formula & case & theory & remark & result \\
\hline
melt-quenched amorphous InGaZnO4 (quench rate 3 K/ps) & O atom (neighbours Ga at 1.90 Å (which has 4 O), Zn at 1.96 Å (4 O), Ga at 1.97 Å (4 O), Zn at 2.12 Å (5 O); 3.67 Å from the defect) at interstitial H (charge -1; as H on metal; nearest metals Zn at 1.6 Å, Ga at 1.7 Å, Zn at 3.0 Å, Ga at 3.2 Å and In at 3.3 Å) & HSE06 ΔSCF on r²SCAN geometries & not checked against measurements; a learned potential made the glass; usually not the lowest form at this charge; without the cell's charged background, about 0.2 eV higher per unit of positive charge & EB(O 1s) − ⟨EB(O 1s, defect-free film)⟩ 0.18 eV \\
SiO2/4H-SiC(1-100) stack & O atom (bonded to 1 C at 1.45 Å and 1 Si at 1.63 Å with an angle of 118°; 2.6 Å from the defect's centre; 1.0 Å into the amorphous SiO2 from the interface) at a Si dangling bond (backed by three C) (charge -1; 0.2 Å into the 4H-SiC from the interface) in a stack & r²SCAN ΔSCF on HSE06 geometries & atoms' shifts narrowly missed their lab check; one small model of the interface & O 1s CLS vs. the same atom with the defect absent -1.18 eV \\
Ga-Zn-O in the amorphous phase (Ga:Zn at. ratio 5:1) & O atom (of a hydroxyl; neighbours Ga at 1.92 Å (which has 5 O), Ga at 1.94 Å (4 O); H at 0.988 Å; 0.99 Å from the defect) at an O vacancy holding two H (charge +2; as one H on metal and a hydroxyl; the missing O was bonded to 3 Ga; nearest metals Ga at 1.9 Å, Ga at 2.0 Å, Ga at 2.1 Å, Zn at 3.0 Å and Ga at 3.1 Å) & HSE06 ΔSCF on r²SCAN geometries & a learned potential made the glass; without the cell's charged background, about 0.2 eV higher per unit of positive charge & EB(O 1s) − ⟨EB(O 1s, defect-free film)⟩ 1.18 eV \\
amorphous HfO2 on amorphous InGa3Zn2O8 & O atom (bonded to 2 Ga at 1.80 to 1.91 Å and 1 Zn at 1.95 Å; 2.7 Å from the defect's centre; 5.6 Å into the amorphous InGa3Zn2O8 from the other interface) at an O vacancy with added N (charge 0; spin moment 1 μB; 6.4 Å into the amorphous InGa3Zn2O8 from the interface) in a stack & HSE06 ΔSCF & atoms' shifts narrowly missed their lab check; one small model of the interface; the mean of any spin-split line & O 1s CLS vs. the same atom with the defect absent -0.03 eV \\
SiO2 on Si0.5Ge0.5(001) strained to Si & O atom (bonded to 2 Si at 1.63 to 1.65 Å with an angle of 132°; 3.3 Å from the defect's centre; 1.8 Å into the amorphous SiO2 from the interface) at an O vacancy (charge 0; 0.4 Å into the Si0.5Ge0.5 from the interface) in a stack & PBEsol ΔSCF on HSE06 geometries & atoms' shifts narrowly missed their lab check; one small model of the interface; the alloy is an ordered stand-in & O 1s CLS vs. the same atom with the defect absent 0.03 eV; initial-state contribution to the O 1s core-level shift relative to the same atom without the defect 0.06 eV; core-hole screening contribution to the O 1s shift with respect to the same atom in the absence of the defect -0.03 eV \\
amorphous In-Ga-Zn oxide (In:Ga:Zn = 2:1:2) & O atom (of a hydroxyl; neighbours In at 2.07 Å (which has 6 O), In at 2.17 Å (5 O); H at 0.979 Å; 0.98 Å from the defect) at interstitial H (charge +1; as a hydroxyl; nearest metals In at 2.5 Å, In at 2.5 Å, In at 2.7 Å, Zn at 3.0 Å and In at 3.3 Å) & HSE06 ΔSCF on r²SCAN geometries & a learned potential made the glass; without the cell's charged background, about 0.2 eV higher per unit of positive charge & EB(O 1s) − ⟨EB(O 1s, defect-free film)⟩ 1.08 eV \\
amorphous Ga-Zn oxide (Ga:Zn = 1:5) & O atom (neighbours Ga at 1.81 Å (which has 3 O), Zn at 1.93 Å (4 O), Zn at 1.98 Å (4 O); 2.87 Å from the defect) at an O vacancy holding one H (charge +1; as H on metal; the missing O was bonded to 1 Ga and 3 Zn; nearest metals Zn at 1.9 Å, Ga at 2.0 Å, Zn at 2.0 Å, Zn at 2.4 Å and Zn at 3.1 Å) & r²SCAN ΔSCF & not checked against measurements; a learned potential made the glass; without the cell's charged background, about 0.2 eV higher per unit of positive charge & EB(O 1s) − ⟨EB(O 1s, defect-free film)⟩ -0.51 eV \\
clean (110) surface of tungsten & O atom (bonded to C, and to 2 W of the surface) of intact adsorbed butanal, coverage 0.88 per nm² & RPBE ΔSCF on r²SCAN+rVV10 geometries & not checked against measurements & core-level O 1s binding-energy shift (relative to O bonded to C in gaseous butanal, after adding the adsorbate-free surface's work function) -1.97 eV \\
(100)-oriented orthorhombic Hf0.5Zr0.5O2 on amorphous SiO2 & O atom (bonded to 1 Si at 1.58 Å and 1 Hf at 2.07 Å with an angle of 97°; 4.7 Å from the defect's centre; 0.5 Å into the amorphous SiO2 from the interface) at an O vacancy (charge -2; 3.0 Å into the orthorhombic Hf0.5Zr0.5O2 from the interface) in a stack & HSE06 ΔSCF & atoms' shifts narrowly missed their lab check; one small model of the interface; the alloy is an ordered stand-in; includes this model's interface dipole & O 1s BE shift with respect to the mean line of pristine o-Hf0.5Zr0.5O2 -0.51 eV \\
amorphous oxide with a metal composition of In:Ga:Zn = 1:2:1 & O atom (of a hydroxyl; neighbours In at 2.26 Å (which has 6 O), Zn at 2.34 Å (5 O), Zn at 2.42 Å (5 O), In at 2.64 Å (6 O); H at 0.968 Å; 0.97 Å from the defect) at interstitial H (charge -1; as a hydroxyl; nearest metals In at 2.5 Å, Zn at 2.6 Å, In at 2.7 Å, In at 2.7 Å and Zn at 2.8 Å) & r²SCAN ΔSCF & a learned potential made the glass; it may ionize in a larger cell; metals trap two of the electrons, and in HSE06 such forms are almost never as stable as charge +1; includes a lasting rearrangement of the glass; without the cell's charged background, about 0.2 eV higher per unit of positive charge & EB(O 1s) − ⟨EB(O 1s, defect-free film)⟩ 0.04 eV \\
periclase (MgO) & Li_Mg–Ga_Mg center, charge 0, atom: O with 1 Ga at 1.99 Å, 4 Mg at 2.06 to 2.17 Å and 1 Li at 2.19 Å, 2.0 Å from the defect & PBEsol ΔSCF on r²SCAN geometries & such values missed their lab check & O 1s XPS chemical shift relative to the defect-free host 0.08 eV \\
amorphous oxide with a metal composition of In:Ga:Zn = 2:1:3 & O atom (neighbours Zn at 1.91 Å (which has 4 O), In at 2.06 Å (5 O), In at 2.14 Å (4 O); 3.15 Å from the defect) at an O vacancy (charge 0; the missing O was bonded to 1 In and 3 Zn; nearest metals In at 1.4 Å, Zn at 1.9 Å, Zn at 2.0 Å, Zn at 2.2 Å and Zn at 3.2 Å) & HSE06 ΔSCF on r²SCAN geometries & not checked against measurements; a learned potential made the glass & EB(O 1s) − ⟨EB(O 1s, defect-free film)⟩ -0.36 eV \\